formula & space group & case & theory & remark & substitution energy E$_{sub}$ [eV] \\
\hline
Cu2HgSnTe4 & I-42m, No. 121 & sulfur replacing tellurium (STe), 1 of 16 replaced & DFT-LDA & doubtful: it includes the strain energy of another functional's geometry & -0.38 \\